Simulation summary

1. Ca2Cu3, (10-10)-oriented slab, thickness ≈ 11 Å, Eu substituted for the outermost Ca: HISS work function 2.81 eV
2. Au2Ag3, (0001) film, about 12 Å thick ({111} on the underlying cubic axes), with Cu for the outermost Ag: PBEsol (remark: doubtful) work function 4.62 eV
3. Mg5Cu, (10-10)-oriented slab, ~9 Å slab cut parallel to the {11-20} planes of the hexagonal parent structure: optB88-vdW work function 2.93 eV
4. Sc2AsS (space group R-3m), (11-20) surface, 13.1 Å film: HLE17 work function 4.21 eV
5. AsTe2, (0001)-oriented slab, roughly 11 angstroms thick: PBEsol+D3(BJ) work function 5.10 eV
6. ordered Mg2.5Zn0.5Cu2(110) (space group P4/mmm, tetragonal), film 8.8 angstroms in thickness: optPBE-vdW (remark: doubtful: the differences between the cells may be largely numerical noise or rounding) work function 3.97 eV
7. Mn3Ga2Al(100) (space group Cmmm, orthorhombic), film 7.6 angstroms in thickness: PBEsol work function 4.54 eV
8. FeIr2Pd(11-20) (space group R3m, rhombohedral), film 5.4 angstroms in thickness: PBEsol work function 5.03 eV
9. SrAu2P(100) (space group I-4m2, tetragonal), film 8.7 angstroms in thickness: PBEsol work function 3.66 eV
10. WMo2AlN4(11-20) (space group P3m1, trigonal), film 4.4 angstroms in thickness: rev-vdW-DF2 work function 4.09 eV
11. Ba2IrO4(100) (space group I4/mmm, tetragonal), film 6.0 angstroms in thickness: LDA work function 3.05 eV
12. Co5Cu (space group P-6m2), (11-20) surface, 6.2 Å film: HSE06 (remark: doubtful: the run may have ended in a false, metastable or unconverged electronic or spin state) work function 4.36 eV